Task: estimate the MACE-MPA-0 (machine-learned potential) result for A15 PdV₃ (+1.2% shear strain between [110] and [001]).
Answer: total energy per atom referenced to zero strain 0.357 meV per atom and shearing stress 0.691 GPa

Task: estimate the DFT-PBEsol result for stannite copper cadmium germanium selenide (+1% biaxial strain in the (001) plane).
Answer: total energy per atom referenced to zero strain 0.800 meV per atom

Task: estimate the MACE-MPA-0 (machine-learned potential) result for Sc2InS (R3m) (+3.38% shear strain between [0001] and [1-100]).
Answer: total energy per atom referenced to zero strain 3.499 meV per atom and shearing stress 1.580 GPa

Task: estimate the DFT (LDA) result for tetragonal tantalum monophosphide (TaP) (I4₁md) (+1.6% uniaxial strain along [110], other dimensions held).
Answer: total energy per atom referenced to zero strain 5.743 meV per atom and axial stress under uniaxial loading (tensile positive) 7.662 GPa

Task: estimate the SevenNet-0 (machine-learned potential) result for MnPd (P4/mmm) (+3% biaxial strain in the (001) plane, other dimensions held) (remark: not the ground state).
Answer: total energy per atom referenced to zero strain 23.28 meV per atom and average in-plane normal stress (+ tensile, − compressive) 7.781 GPa

Task: estimate the PET-MAD-S 1.6+D3(BJ) (machine-learned potential) result for monoclinic ordered Sn₀.₅Ge₀.₅SSe (Cm) (-1% biaxial strain in the (100) plane).
Answer: total energy per atom referenced to zero strain 2.273 meV per atom and average in-plane normal stress (+ tensile, − compressive) -1.637 GPa

Q: What does PET-OMat-S (machine-learned potential) give for orthorhombic bismuth orthoniobate (BiNbO₄) (Cmc2₁) (-2% uniaxial strain along [010])?
A: The total energy per atom referenced to zero strain is 1.429 meV per atom and the axial stress under uniaxial loading (tensile positive) is -1.539 GPa.

Task: estimate the DFT (LDA) result for monoclinic ordered Sn₀.₅Ge₀.₅Se₀.₅Te₀.₅ (Pm) (-1.5% biaxial strain in the (001) plane).
Answer: total energy per atom referenced to zero strain 2.320 meV per atom and average in-plane normal stress (+ tensile, − compressive) -0.937 GPa

Q: What does DFT-PBEsol give for 36H-carborundum (-0.5% biaxial strain in the (0001) plane)?
A: The total energy per atom referenced to zero strain is 0.973 meV per atom and the average in-plane normal stress (+ tensile, − compressive) is -3.045 GPa.

Q: What does PET-OMat-S+D3(BJ) (machine-learned potential) give for monoclinic ordered In₀.₂₅Ga₀.₂₅Al₀.₅P₀.₅Sb₀.₂₅As₀.₂₅ (Cm) (-3% biaxial strain in the (010) plane, other dimensions held)?
A: The total energy per atom referenced to zero strain is 22.34 meV per atom and the average in-plane normal stress (+ tensile, − compressive) is -5.224 GPa.

Q: What does DFT (LDA) give for trigonal Hf₂S₄Se₂Sn (P3m1) (+1.5% biaxial strain in the (0001) plane)?
A: The total energy per atom referenced to zero strain is 4.712 meV per atom, the average in-plane normal stress (+ tensile, − compressive) is 2.304 GPa and the median optical transition energy E_med is 3.941 eV.

Q: What does PET-OMat-S+D3(BJ) (machine-learned potential) give for wurtzite zinc monoxide (+2.4% biaxial strain in the (10-10) plane, other dimensions held)?
A: The total energy per atom referenced to zero strain is 12.34 meV per atom and the average in-plane normal stress (+ tensile, − compressive) is 6.477 GPa.

Q: What does DFT-PBEsol give for orthorhombic silver(I) dicyanamide (AgC₂N₃) (Cmcm) (+2% uniaxial strain along [001])?
A: The total energy per atom referenced to zero strain is 1.236 meV per atom and the axial stress under uniaxial loading (tensile positive) is 1.506 GPa.

Task: estimate the DFT-PBEsol result for trigonal AgBaFeNaO₈V₂ (P3m1) (+2% biaxial strain in the (0001) plane, other dimensions held).
Answer: total energy per atom referenced to zero strain 7.335 meV per atom and average in-plane normal stress (+ tensile, − compressive) 4.789 GPa

Task: estimate the MACE-MPA-0 (machine-learned potential) result for Co7Pd (P-6m2) (+1% biaxial strain in the (10-10) plane, other dimensions held).
Answer: total energy per atom referenced to zero strain 3.113 meV per atom and average in-plane normal stress (+ tensile, − compressive) 4.211 GPa

Q: What does rVV10 give for monoclinic S₄ScTa (P2/m) (+1.6% biaxial strain in the (100) plane)?
A: The total energy per atom referenced to zero strain is 5.128 meV per atom and the average in-plane normal stress (+ tensile, − compressive) is 2.334 GPa.